Relaxed structures from a DFT study of Co on Ta's site in Ta2O5 (C2/c)

They can include metastable forms and reference structures, such as a clean host or a free molecule. Learned potentials proposed many of the starting structures, and made any amorphous part.

A periodic cell (CoO50Ta19, charge -4, net moment 2 μB), relaxed in HSE06 with forces of up to 0.14 eV/Å left:
70
Lattice="6.4114 -7.3006 0.0282 -7.7548 -2.4335 5.341 -5.068 -7.3006 -5.3974" pbc="T T T"
Ta -0.661 -13.454 -4.146
O -5.456 -6.858 -4.057
Ta -3.635 -11.007 -3.922
Co -3.576 -6.115 -3.869
O -1.778 -14.953 -3.373
O -1.782 -10.075 -3.394
O 2.113 -11.862 -2.795
O -4.298 -9.465 -2.825
O -0.767 -12.44 -2.57
O -7.171 -9.981 -2.609
O -0.787 -7.566 -2.574
O -3.272 -11.8 -2.06
O 3.138 -9.386 -1.995
O -3.263 -6.989 -1.919
Ta -1.469 -10.996 -1.481
Ta -7.847 -8.496 -1.479
Ta -1.509 -6.065 -1.492
O -6.092 -12.652 -1.379
O 0.306 -10.252 -1.363
O -6.078 -7.806 -1.357
Ta 2.086 -10.953 -1.289
Ta -4.286 -8.494 -1.278
O 0.325 -5.421 -1.33
Ta -4.377 -13.518 -1.169
Ta 2.087 -6.049 -1.21
O -2.425 -14.252 -0.689
O -8.836 -11.855 -0.741
O -2.462 -9.407 -0.69
O 3.968 -6.953 -0.661
O -2.473 -4.516 -0.681
O -4.983 -14.893 -0.235
O -4.956 -9.98 -0.124
O 1.477 -7.582 -0.124
O -4.965 -5.113 -0.129
O 1.449 -2.698 -0.102
O -7.87 -14.338 0.085
O -1.448 -11.895 0.117
O -7.823 -9.468 0.075
O -1.455 -7.027 0.114
O -1.467 -2.167 0.08
O -10.278 -10.153 0.569
O -3.956 -12.501 0.659
O -3.964 -7.63 0.685
O 2.404 -5.193 0.655
O -3.955 -2.763 0.698
Ta -8.581 -10.943 1.191
Ta -2.106 -8.511 1.199
Ta -8.539 -6.104 1.221
Ta -2.144 -3.637 1.217
O -6.752 -11.633 1.29
O -0.333 -9.21 1.331
O -6.747 -6.759 1.323
O -0.357 -4.329 1.322
Ta -4.995 -10.956 1.43
Ta -4.971 -6.07 1.44
Ta 1.443 -8.514 1.47
O -3.147 -10.062 1.986
O -9.444 -7.594 2.006
O -3.12 -5.195 1.989
O 0.793 -7.022 2.538
O -5.633 -9.481 2.559
O -5.602 -4.619 2.581
O -2.12 -7.554 2.787
O -8.514 -5.093 2.76
O -4.615 -6.971 3.341
O -4.602 -2.088 3.351
Ta -2.795 -10.91 3.894
Ta -2.77 -6.081 3.917
O -1.004 -10.253 4.01
Ta -5.655 -3.619 4.176

A periodic cell (CoO50Ta19, charge -2), relaxed in HSE06 with forces of up to 0.18 eV/Å left:
70
Lattice="6.4114 -7.3006 0.0282 -7.7548 -2.4335 5.341 -5.068 -7.3006 -5.3974" pbc="T T T"
Ta -0.582 -13.457 -4.14
O -5.28 -6.705 -4.044
Ta -3.63 -11.028 -3.926
Co -3.511 -6.047 -3.815
O -1.743 -14.956 -3.392
O -1.803 -10.069 -3.377
O 2.18 -11.945 -2.815
O -4.304 -9.491 -2.814
O -0.768 -12.446 -2.59
O -7.183 -10.006 -2.609
O -0.774 -7.561 -2.565
O -3.283 -6.94 -2.057
O -3.287 -11.851 -2.032
O 3.119 -9.391 -2.01
Ta -1.482 -11.01 -1.476
Ta -7.846 -8.506 -1.483
Ta -1.478 -6.065 -1.478
O -6.095 -12.692 -1.365
O 0.313 -10.301 -1.387
O -6.071 -7.818 -1.388
O 0.327 -5.4 -1.361
Ta 2.095 -10.974 -1.312
Ta -4.276 -8.47 -1.311
Ta 2.108 -6.052 -1.21
Ta -4.373 -13.537 -1.137
O -2.419 -14.263 -0.689
O -8.868 -11.831 -0.719
O -2.463 -9.393 -0.703
O 3.982 -6.959 -0.652
O -2.458 -4.52 -0.7
O -4.934 -14.88 -0.061
O -4.96 -9.955 -0.137
O 1.466 -7.563 -0.114
O -4.964 -5.121 -0.133
O 1.448 -2.686 -0.072
O -7.874 -14.337 0.075
O -1.466 -11.911 0.123
O -7.84 -9.462 0.074
O -1.478 -7.027 0.084
O -1.462 -2.159 0.104
O -10.338 -10.057 0.611
O -3.959 -2.773 0.648
O -3.958 -12.484 0.67
O -3.962 -7.611 0.659
O 2.435 -5.201 0.665
Ta -8.607 -10.927 1.204
Ta -2.128 -8.528 1.219
Ta -8.549 -6.117 1.212
Ta -2.139 -3.655 1.225
O -6.774 -11.606 1.286
O -0.338 -9.183 1.32
O -6.758 -6.769 1.323
O -0.359 -4.346 1.314
Ta -5.014 -10.942 1.393
Ta -4.989 -6.06 1.437
Ta 1.456 -8.515 1.458
O -9.543 -7.646 1.944
O -3.125 -10.062 1.986
O -3.131 -5.195 1.991
O -5.609 -9.473 2.57
O 0.792 -7.075 2.594
O -5.618 -4.609 2.599
O -2.134 -7.544 2.77
O -8.544 -5.141 2.772
O -4.629 -6.968 3.344
O -4.611 -2.107 3.341
Ta -2.813 -10.95 3.902
Ta -2.794 -6.057 3.928
O -1.035 -10.255 3.994
Ta -5.679 -3.601 4.182

A periodic cell (CoO50Ta19, charge -2, net moment 2 μB), relaxed in HSE06 with forces of up to 0.17 eV/Å left:
70
Lattice="6.4114 -7.3006 0.0282 -7.7548 -2.4335 5.341 -5.068 -7.3006 -5.3974" pbc="T T T"
Ta -0.625 -13.453 -4.135
O -5.344 -6.755 -4.045
Ta -3.635 -11.03 -3.926
Co -3.536 -6.072 -3.84
O -1.762 -14.951 -3.379
O -1.804 -10.077 -3.38
O 2.137 -11.86 -2.813
O -4.305 -9.491 -2.817
O -0.768 -12.439 -2.581
O -7.178 -10.005 -2.604
O -0.781 -7.558 -2.574
O -3.296 -6.93 -2.086
O -3.293 -11.859 -2.027
O 3.127 -9.372 -2.002
Ta -1.479 -11 -1.471
Ta -7.849 -8.515 -1.477
Ta -1.473 -6.052 -1.487
O -6.084 -12.704 -1.355
O 0.298 -10.269 -1.364
O -6.074 -7.82 -1.382
O 0.329 -5.397 -1.353
Ta 2.085 -10.941 -1.297
Ta -4.283 -8.473 -1.311
Ta 2.109 -6.055 -1.216
Ta -4.362 -13.533 -1.134
O -2.422 -14.267 -0.677
O -8.852 -11.847 -0.731
O -2.469 -9.388 -0.712
O 3.972 -6.957 -0.656
O -2.462 -4.514 -0.701
O -4.944 -14.911 -0.071
O -4.956 -9.959 -0.139
O 1.464 -7.563 -0.112
O -4.962 -5.111 -0.136
O 1.449 -2.703 -0.081
O -7.875 -14.343 0.075
O -1.459 -11.899 0.125
O -7.835 -9.471 0.078
O -1.482 -7.028 0.072
O -1.458 -2.16 0.104
O -10.305 -10.112 0.585
O -3.96 -7.61 0.645
O -3.953 -12.491 0.672
O 2.428 -5.205 0.666
O -3.951 -2.759 0.678
Ta -8.592 -10.947 1.206
Ta -2.125 -8.525 1.21
Ta -8.533 -6.105 1.22
Ta -2.141 -3.654 1.226
O -6.759 -11.617 1.286
O -0.339 -9.185 1.323
O -6.746 -6.768 1.319
O -0.361 -4.349 1.319
Ta -5.004 -10.943 1.397
Ta -4.98 -6.058 1.427
Ta 1.451 -8.514 1.462
O -3.123 -10.056 1.984
O -9.503 -7.618 1.97
O -3.121 -5.2 1.988
O -5.617 -9.472 2.563
O 0.787 -7.072 2.603
O -5.609 -4.615 2.586
O -2.129 -7.549 2.764
O -8.533 -5.123 2.773
O -4.625 -6.974 3.339
O -4.612 -2.108 3.347
Ta -2.804 -10.939 3.909
Ta -2.787 -6.069 3.928
O -1.022 -10.254 4.001
Ta -5.668 -3.618 4.174

A periodic cell (CoO50Ta19, charge -2, net moment 4 μB), relaxed in HSE06 with forces of up to 0.11 eV/Å left:
70
Lattice="6.4114 -7.3006 0.0282 -7.7548 -2.4335 5.341 -5.068 -7.3006 -5.3974" pbc="T T T"
Ta -0.659 -13.462 -4.128
O -5.407 -6.827 -4.032
Ta -3.636 -11.013 -3.94
Co -3.608 -6.038 -3.941
O -1.782 -14.95 -3.373
O -1.798 -10.079 -3.386
O 2.094 -11.896 -2.799
O -4.296 -9.485 -2.824
O -0.776 -12.435 -2.574
O -7.182 -9.995 -2.606
O -0.78 -7.564 -2.574
O -3.294 -11.845 -2.029
O 3.133 -9.387 -2.005
O -3.279 -6.949 -2.035
Ta -1.458 -10.985 -1.469
Ta -7.846 -8.508 -1.469
Ta -1.484 -6.061 -1.484
O -6.075 -12.705 -1.356
O 0.313 -10.254 -1.355
O -6.073 -7.82 -1.369
Ta 2.093 -10.947 -1.297
Ta -4.272 -8.466 -1.312
O 0.325 -5.404 -1.345
Ta -4.325 -13.459 -1.197
Ta 2.1 -6.057 -1.22
O -2.42 -14.255 -0.682
O -8.843 -11.857 -0.737
O -2.464 -9.388 -0.707
O 3.958 -6.959 -0.654
O -2.464 -4.52 -0.693
O -4.914 -14.909 -0.131
O -4.949 -9.965 -0.137
O 1.464 -7.572 -0.112
O -4.958 -5.109 -0.129
O 1.441 -2.712 -0.102
O -7.858 -14.359 0.084
O -1.458 -11.889 0.116
O -7.84 -9.466 0.081
O -1.466 -7.029 0.089
O -1.464 -2.171 0.098
O -10.308 -10.143 0.586
O -3.955 -12.497 0.665
O -3.957 -7.616 0.661
O 2.418 -5.204 0.668
O -3.954 -2.764 0.684
Ta -8.593 -10.947 1.205
Ta -2.124 -8.525 1.213
Ta -8.53 -6.104 1.229
Ta -2.14 -3.659 1.232
O -6.756 -11.625 1.282
O -0.339 -9.195 1.339
O -6.74 -6.762 1.32
O -0.359 -4.345 1.331
Ta -5.002 -10.946 1.397
Ta -4.972 -6.063 1.429
Ta 1.449 -8.527 1.457
O -3.127 -10.052 1.992
O -9.47 -7.593 1.997
O -3.114 -5.204 1.991
O -5.628 -9.477 2.562
O 0.79 -7.043 2.58
O -5.6 -4.615 2.587
O -2.123 -7.553 2.772
O -8.516 -5.093 2.765
O -4.62 -6.977 3.35
O -4.62 -2.098 3.352
Ta -2.801 -10.933 3.913
Ta -2.785 -6.081 3.938
O -1.019 -10.243 4.016
Ta -5.668 -3.612 4.171

A periodic cell (CoO50Ta19, net moment 4 μB), relaxed in HSE06 with forces of up to 0.22 eV/Å left:
70
Lattice="6.4114 -7.3006 0.0282 -7.7548 -2.4335 5.341 -5.068 -7.3006 -5.3974" pbc="T T T"
Ta -0.665 -13.437 -4.113
Ta -3.619 -10.957 -4.011
O -5.335 -6.78 -3.973
Co -3.594 -6.154 -3.812
O -1.776 -14.93 -3.37
O -1.802 -10.072 -3.377
O 2.158 -11.913 -2.817
O -4.298 -9.493 -2.829
O -0.789 -12.409 -2.584
O -7.19 -10.002 -2.595
O -0.778 -7.562 -2.564
O -3.307 -11.825 -2.058
O -3.311 -6.931 -2.1
O 3.137 -9.387 -2.009
Ta -1.389 -10.91 -1.459
Ta -7.853 -8.525 -1.485
Ta -1.43 -6.05 -1.483
O -6.087 -7.821 -1.373
Ta -4.207 -13.279 -1.291
O -6.042 -12.78 -1.299
Ta 2.152 -10.97 -1.292
O 0.358 -10.245 -1.34
Ta -4.305 -8.507 -1.294
O 0.347 -5.378 -1.344
Ta 2.13 -6.055 -1.223
O -2.545 -14.305 -0.669
O -8.865 -11.842 -0.722
O -2.462 -9.388 -0.726
O -2.45 -4.513 -0.693
O 3.971 -6.957 -0.644
O -4.955 -9.996 -0.154
O 1.434 -2.688 -0.152
O 1.457 -7.535 -0.092
O -4.956 -5.116 -0.142
O -4.994 -15.046 0.09
O -7.843 -14.368 0.084
O -1.506 -11.928 0.069
O -7.855 -9.46 0.082
O -1.496 -7.032 0.067
O -1.456 -2.163 0.104
O -10.354 -10.073 0.61
O -3.968 -7.626 0.633
O -4.002 -12.549 0.659
O 2.461 -5.186 0.683
O -3.952 -2.76 0.666
Ta -8.584 -10.93 1.203
Ta -2.131 -8.522 1.223
Ta -8.549 -6.116 1.223
Ta -2.119 -3.665 1.232
O -6.773 -11.617 1.297
O -0.342 -9.191 1.312
O -6.756 -6.763 1.3
O -0.338 -4.342 1.335
Ta -5.009 -10.954 1.414
Ta 1.445 -8.536 1.438
Ta -4.977 -6.073 1.413
O -3.134 -10.063 1.974
O -9.528 -7.643 1.98
O -3.114 -5.2 1.997
O -5.623 -9.477 2.564
O -5.617 -4.6 2.554
O 0.771 -7.091 2.654
O -2.13 -7.549 2.772
O -8.536 -5.117 2.758
O -4.614 -6.963 3.347
O -4.621 -2.096 3.34
Ta -2.797 -10.933 3.914
Ta -2.786 -6.078 3.938
O -1.018 -10.233 4.005
Ta -5.658 -3.594 4.111

A periodic cell (CoO50Ta19, charge -1, net moment 1 μB), relaxed in HSE06 with forces of up to 0.19 eV/Å left:
70
Lattice="6.4114 -7.3006 0.0282 -7.7548 -2.4335 5.341 -5.068 -7.3006 -5.3974" pbc="T T T"
Ta -0.593 -13.469 -4.124
Ta -3.622 -10.974 -3.988
O -5.292 -6.721 -4.02
Co -3.509 -6.055 -3.797
O -1.756 -14.949 -3.376
O -1.809 -10.074 -3.377
O 2.178 -11.941 -2.819
O -4.301 -9.49 -2.815
O -0.789 -12.425 -2.586
O -7.188 -10.011 -2.595
O -0.778 -7.567 -2.566
O -3.287 -6.937 -2.053
O -3.316 -11.845 -2.029
O 3.126 -9.395 -2.005
Ta -1.414 -10.954 -1.472
Ta -7.836 -8.52 -1.492
Ta -1.467 -6.077 -1.473
O 0.345 -10.272 -1.36
O -6.078 -7.811 -1.382
O 0.328 -5.393 -1.365
Ta -4.26 -13.352 -1.262
O -6.065 -12.771 -1.309
Ta 2.135 -10.98 -1.306
Ta -4.279 -8.474 -1.306
Ta 2.103 -6.051 -1.208
O -2.526 -14.309 -0.673
O -8.867 -11.843 -0.723
O -2.459 -9.395 -0.712
O -2.453 -4.521 -0.692
O 3.979 -6.958 -0.636
O -4.96 -9.966 -0.141
O 1.462 -7.553 -0.105
O -4.959 -5.119 -0.136
O 1.424 -2.68 -0.122
O -4.933 -14.978 -0.041
O -7.867 -14.353 0.088
O -1.489 -11.935 0.081
O -7.842 -9.462 0.074
O -1.475 -7.031 0.09
O -1.461 -2.165 0.108
O -10.34 -10.072 0.603
O -3.975 -12.503 0.667
O -3.962 -7.616 0.658
O 2.421 -5.182 0.666
O -3.955 -2.77 0.657
Ta -8.606 -10.923 1.195
Ta -2.136 -8.53 1.228
Ta -8.564 -6.112 1.224
Ta -2.127 -3.669 1.229
O -6.778 -11.611 1.288
O -0.336 -9.185 1.321
O -6.766 -6.759 1.307
O -0.349 -4.342 1.335
Ta -5.018 -10.943 1.4
Ta 1.456 -8.538 1.442
Ta -4.992 -6.063 1.43
O -3.127 -10.064 1.989
O -9.55 -7.649 1.956
O -3.119 -5.2 1.996
O -5.614 -9.477 2.574
O 0.785 -7.066 2.607
O -5.613 -4.603 2.584
O -2.133 -7.553 2.778
O -8.543 -5.134 2.77
O -4.62 -2.097 3.332
O -4.622 -6.967 3.35
Ta -2.816 -10.941 3.913
Ta -2.81 -6.079 3.938
O -1.035 -10.245 3.99
Ta -5.677 -3.575 4.151

A periodic cell (CoO50Ta19, charge -1, net moment 3 μB), relaxed in HSE06 with forces of up to 0.19 eV/Å left:
70
Lattice="6.4114 -7.3006 0.0282 -7.7548 -2.4335 5.341 -5.068 -7.3006 -5.3974" pbc="T T T"
Ta -0.64 -13.456 -4.116
Ta -3.625 -10.979 -3.998
O -5.349 -6.755 -4.009
Co -3.566 -6.016 -3.859
O -1.775 -14.942 -3.362
O -1.805 -10.096 -3.378
O 2.091 -11.835 -2.787
O -4.291 -9.492 -2.826
O -0.796 -12.417 -2.571
O -7.178 -10.008 -2.592
O -0.794 -7.567 -2.582
O -3.315 -6.907 -2.125
O -3.331 -11.856 -2.029
O 3.138 -9.362 -1.999
Ta -1.4 -10.936 -1.468
Ta -7.844 -8.525 -1.48
Ta -1.47 -6.062 -1.498
O -6.077 -7.816 -1.383
O 0.323 -5.394 -1.368
O -6.049 -12.778 -1.306
Ta 2.128 -10.931 -1.272
O 0.325 -10.221 -1.317
Ta -4.285 -8.47 -1.317
Ta -4.234 -13.328 -1.248
Ta 2.104 -6.053 -1.218
O -2.499 -14.291 -0.666
O -8.837 -11.869 -0.744
O -2.464 -9.385 -0.734
O -2.463 -4.511 -0.696
O 3.969 -6.959 -0.642
O 1.425 -2.723 -0.151
O -4.947 -9.968 -0.149
O 1.458 -7.547 -0.092
O -4.962 -5.102 -0.13
O -4.954 -15.019 0.072
O -7.869 -14.366 0.086
O -1.494 -11.914 0.091
O -7.835 -9.468 0.08
O -1.49 -7.032 0.057
O -1.457 -2.168 0.105
O -10.295 -10.183 0.565
O -3.957 -7.618 0.631
O -3.98 -12.525 0.672
O 2.423 -5.195 0.675
O -3.946 -2.752 0.704
Ta -8.593 -10.949 1.19
Ta -2.133 -8.531 1.21
Ta -8.534 -6.1 1.224
Ta -2.123 -3.672 1.238
O -6.754 -11.627 1.281
O -0.34 -9.189 1.319
O -6.752 -6.769 1.304
O -0.347 -4.352 1.336
Ta -5.011 -10.942 1.4
Ta -4.979 -6.063 1.421
Ta 1.449 -8.533 1.454
O -3.12 -10.059 1.979
O -9.543 -7.623 1.958
O -3.102 -5.212 1.988
O -5.623 -9.476 2.567
O -5.596 -4.618 2.569
O 0.77 -7.098 2.661
O -2.123 -7.562 2.763
O -8.535 -5.12 2.769
O -4.616 -6.981 3.345
O -4.614 -2.102 3.35
Ta -2.804 -10.931 3.92
Ta -2.787 -6.095 3.935
O -1.014 -10.244 4.002
Ta -5.66 -3.598 4.143

A periodic cell (CoO50Ta19, charge +3, net moment 3 μB), relaxed in HSE06 with forces of up to 0.11 eV/Å left:
70
Lattice="6.4114 -7.3006 0.0282 -7.7548 -2.4335 5.341 -5.068 -7.3006 -5.3974" pbc="T T T"
O 1.403 -13.783 -4.355
Ta -1.075 -13.24 -4.187
Ta -3.699 -10.773 -3.95
Co -3.362 -6.145 -3.54
O -1.77 -14.919 -3.357
O -1.773 -10.05 -3.363
O -4.294 -9.317 -2.875
O 2.259 -12.02 -2.756
O -0.775 -12.427 -2.584
O -7.205 -9.996 -2.556
O -0.721 -7.582 -2.517
O -3.295 -11.738 -2.095
O 3.148 -9.404 -2.021
O -3.214 -6.935 -1.964
Ta -7.869 -8.52 -1.492
Ta -4.171 -13.207 -1.375
Ta -1.357 -10.885 -1.436
Ta -1.342 -6.072 -1.379
Ta 2.136 -6.107 -1.362
O -6.033 -12.825 -1.288
O 0.403 -10.273 -1.343
O -6.088 -7.833 -1.333
O 0.393 -5.342 -1.339
Ta 2.195 -10.985 -1.244
Ta -4.336 -8.555 -1.168
O -2.631 -14.327 -0.676
O -8.882 -11.797 -0.717
O -2.434 -9.395 -0.697
O 3.964 -6.944 -0.671
O -2.405 -4.525 -0.651
O -4.938 -10.09 -0.202
O -4.924 -5.157 -0.159
O 1.485 -7.534 -0.133
O 1.469 -2.573 -0.123
O -7.94 -14.311 0.092
O -1.526 -11.961 0.051
O -8.025 -9.459 0.111
O -1.436 -2.14 0.135
O -1.422 -7.042 0.167
O -5.676 -15.43 0.262
O -4.024 -12.633 0.632
O -3.947 -7.662 0.641
O -3.935 -2.766 0.648
O 2.374 -5.162 0.723
O -10.361 -9.937 0.786
Ta -8.53 -6.127 1.207
Ta -2.129 -3.649 1.248
O -6.699 -11.693 1.33
Ta -8.427 -10.997 1.271
O -0.314 -9.24 1.325
Ta -2.078 -8.542 1.259
O -6.754 -6.801 1.273
Ta -4.903 -11.029 1.424
Ta 1.442 -8.517 1.408
Ta -4.973 -6.125 1.385
O -0.334 -4.295 1.379
O -3.138 -10.096 1.962
O -9.514 -7.688 2.028
O -3.132 -5.194 2.015
O -5.657 -9.483 2.441
O -5.674 -4.601 2.454
O 0.785 -7.055 2.599
O -8.549 -5.136 2.74
O -2.143 -7.58 2.815
O -4.634 -6.964 3.326
O -4.633 -2.086 3.319
Ta -2.757 -10.946 3.928
Ta -2.778 -6.057 3.908
O -0.988 -10.265 3.994
Ta -5.603 -3.65 3.969

A periodic cell (CoO50Ta19, charge +3, net moment 1 μB), relaxed in HSE06 with forces of up to 0.29 eV/Å left:
70
Lattice="6.4114 -7.3006 0.0282 -7.7548 -2.4335 5.341 -5.068 -7.3006 -5.3974" pbc="T T T"
O 1.381 -13.835 -4.382
Ta -1.102 -13.235 -4.188
Ta -3.704 -10.755 -3.946
Co -3.387 -6.11 -3.53
O -1.774 -14.919 -3.351
O -1.777 -10.044 -3.364
O -4.297 -9.297 -2.881
O 2.249 -12.009 -2.783
O -0.784 -12.427 -2.582
O -7.207 -9.992 -2.559
O -0.707 -7.594 -2.511
O -3.296 -11.73 -2.097
O 3.143 -9.414 -2.027
O -3.196 -6.947 -1.943
Ta -7.863 -8.515 -1.494
Ta -4.165 -13.203 -1.376
Ta -1.364 -10.887 -1.43
Ta -1.35 -6.089 -1.372
Ta 2.128 -6.108 -1.366
O -6.031 -12.836 -1.281
O 0.404 -10.279 -1.346
O -6.088 -7.825 -1.337
O 0.391 -5.35 -1.334
Ta 2.192 -10.977 -1.231
Ta -4.321 -8.528 -1.171
O -2.635 -14.329 -0.671
O -8.88 -11.8 -0.718
O -2.431 -9.392 -0.693
O 3.959 -6.943 -0.667
O -2.407 -4.53 -0.651
O -4.929 -10.077 -0.207
O -4.92 -5.164 -0.172
O 1.487 -7.534 -0.131
O 1.467 -2.57 -0.129
O -7.94 -14.32 0.097
O -1.528 -11.96 0.052
O -8.019 -9.452 0.118
O -1.44 -2.139 0.134
O -5.712 -15.475 0.246
O -1.415 -7.04 0.189
O -4.024 -12.637 0.632
O -3.937 -2.77 0.643
O -3.945 -7.663 0.652
O 2.358 -5.153 0.722
O -10.314 -9.923 0.753
Ta -8.53 -6.134 1.217
Ta -2.125 -3.651 1.247
O -6.691 -11.695 1.314
Ta -8.425 -10.994 1.275
O -0.312 -9.247 1.325
Ta -2.076 -8.544 1.266
O -6.747 -6.794 1.276
Ta -4.903 -11.024 1.41
Ta 1.437 -8.517 1.408
Ta -4.968 -6.122 1.387
O -0.333 -4.293 1.384
O -3.138 -10.096 1.969
O -9.489 -7.685 2.049
O -3.126 -5.198 2.015
O -5.655 -9.486 2.438
O -5.658 -4.596 2.448
O 0.786 -7.056 2.601
O -8.548 -5.134 2.744
O -2.143 -7.585 2.825
O -4.634 -6.964 3.327
O -4.633 -2.084 3.317
Ta -2.761 -10.944 3.925
Ta -2.78 -6.059 3.912
O -0.988 -10.268 3.987
Ta -5.599 -3.648 3.967

A periodic cell (CoO50Ta19, charge +5, net moment 5 μB), relaxed in HSE06 with forces of up to 0.48 eV/Å left:
70
Lattice="6.4114 -7.3006 0.0282 -7.7548 -2.4335 5.341 -5.068 -7.3006 -5.3974" pbc="T T T"
Ta -1.055 -13.263 -4.141
Ta -3.638 -10.771 -3.964
O 1.302 -13.555 -3.897
O 1.893 -12.513 -3.474
O -1.789 -10.082 -3.388
O -1.783 -14.916 -3.287
O -4.321 -9.367 -2.881
O -0.793 -12.416 -2.555
O -0.97 -7.569 -2.57
O -7.134 -10.108 -2.546
O -3.139 -7.003 -2.125
O -3.31 -11.738 -2.036
O 3.118 -9.488 -2.016
Ta -7.786 -8.686 -1.562
Ta -1.42 -10.9 -1.438
O 0.373 -10.252 -1.358
O -6.081 -7.821 -1.386
Ta -1.4 -6.034 -1.372
Ta -4.384 -13.096 -1.277
O -6.165 -12.659 -1.328
Ta 2.092 -6.104 -1.296
O 0.356 -5.362 -1.337
Ta -4.36 -8.594 -1.182
Ta 2.125 -10.75 -0.906
O -8.908 -11.827 -0.706
O -2.462 -9.402 -0.68
O -2.481 -4.507 -0.658
O 3.946 -6.957 -0.62
O -2.793 -14.482 -0.518
O -4.135 -14.949 -0.285
O -4.931 -5.182 -0.292
O -4.979 -10.086 -0.179
O 1.434 -2.684 -0.2
O 1.466 -7.532 -0.08
O -7.892 -14.359 0.086
O -1.523 -11.97 0.054
O -7.865 -9.5 0.107
O -1.462 -7.022 0.166
O -1.503 -2.184 0.174
O -10.344 -10.146 0.595
O -3.974 -7.655 0.613
O -4 -12.54 0.66
O 2.404 -5.171 0.726
O -4.025 -2.731 0.723
Ta -8.443 -11.041 1.146
Ta -2.116 -8.541 1.247
Ta -2.006 -3.769 1.234
Co -10.774 -8.682 1.305
O -6.759 -6.771 1.265
Ta -4.982 -6.092 1.326
Ta -8.498 -6.023 1.315
O -6.729 -11.716 1.365
O -0.35 -9.217 1.376
O -0.28 -4.402 1.377
Ta -4.942 -10.977 1.476
Ta 1.334 -8.353 1.565
O -3.172 -10.084 2.034
O -3.151 -5.212 1.963
O -9.502 -7.549 2.084
O -5.66 -4.588 2.426
O -5.72 -9.512 2.515
O 0.72 -6.922 2.618
O -2.135 -7.576 2.813
O -8.475 -5.075 2.846
O -4.662 -6.973 3.305
O -4.612 -2.11 3.305
Ta -2.875 -6.141 3.889
Ta -2.762 -10.905 3.997
Ta -5.661 -3.658 3.983
O -1.015 -10.207 4.111

A periodic cell (CoO50Ta19, charge +5, net moment 3 μB), relaxed in HSE06 with forces of up to 0.39 eV/Å left:
70
Lattice="6.4114 -7.3006 0.0282 -7.7548 -2.4335 5.341 -5.068 -7.3006 -5.3974" pbc="T T T"
Ta -1.183 -13.256 -4.17
Ta -3.668 -10.708 -3.951
O 1.346 -13.495 -3.827
O 1.831 -12.469 -3.448
O -1.796 -10.09 -3.401
O -1.801 -14.931 -3.302
O -4.327 -9.298 -2.895
O -0.802 -12.437 -2.575
O -1 -7.548 -2.604
O -7.134 -10.101 -2.545
O -3.166 -6.974 -2.063
O -3.309 -11.718 -2.046
O 3.107 -9.501 -2.028
Ta -7.789 -8.67 -1.565
Ta -1.412 -10.906 -1.468
O 0.388 -10.272 -1.382
O -6.09 -7.812 -1.369
Ta -4.372 -13.102 -1.3
O -6.163 -12.7 -1.302
Ta -1.401 -6.061 -1.348
Ta 2.065 -6.125 -1.332
O 0.347 -5.365 -1.339
Ta -4.378 -8.61 -1.135
Ta 2.134 -10.759 -0.885
O -8.889 -11.866 -0.715
O -2.458 -9.407 -0.687
O -2.704 -14.412 -0.559
O 3.921 -6.96 -0.617
O -2.483 -4.522 -0.65
O -4.044 -14.891 -0.315
O -4.928 -5.19 -0.287
O -4.995 -10.11 -0.191
O 1.404 -2.711 -0.228
O 1.469 -7.557 -0.094
O -1.492 -11.946 0.049
O -7.891 -14.42 0.098
O -7.88 -9.487 0.101
O -1.432 -7.037 0.191
O -1.509 -2.194 0.162
O -10.34 -10.214 0.547
O -3.967 -7.665 0.616
O -3.983 -12.528 0.651
O 2.321 -5.158 0.714
O -4.022 -2.742 0.742
Ta -8.464 -11.031 1.134
Ta -2.009 -3.775 1.249
O -6.739 -11.731 1.35
Co -10.601 -8.666 1.29
Ta -2.121 -8.565 1.254
O -6.744 -6.768 1.287
Ta -8.464 -5.986 1.307
O -0.355 -9.248 1.379
Ta -4.972 -6.079 1.351
O -0.283 -4.39 1.414
Ta -4.96 -11.021 1.481
Ta 1.318 -8.368 1.563
O -3.192 -10.083 2.042
O -3.129 -5.235 1.976
O -9.48 -7.489 2.108
O -5.628 -4.589 2.437
O -5.747 -9.515 2.477
O 0.713 -6.908 2.582
O -2.133 -7.602 2.818
O -8.459 -5.036 2.838
O -4.659 -6.999 3.306
O -4.623 -2.099 3.307
Ta -2.873 -6.171 3.909
Ta -2.76 -10.896 4
Ta -5.665 -3.655 4.017
O -1.019 -10.193 4.129
